First-principles data

DFT (PBEsol) run on Ta-Co compound TaCo (P4/nmm) finished: density of states within about 0.2 eV of the Fermi level = 1.217 states/eV per atom, mean Fermi velocity = 2.668 10⁵ m/s
TASK run on Sn₂PtS₃Se₃ (P3m1), at 4.5 GPa finished: theoretical smallest direct gap = 1.618 eV
DFT (PBEsol) run on CoIr₃Ge₂ (cobalt iridium germanide) (P3m1) finished: volume = 14.0 Å³/atom
HSE06 hybrid DFT run on GaSbAl₄N₂P₄ (Cm) finished: mean distance from the Sb site to its 4 nearest neighbours = 2.527 Å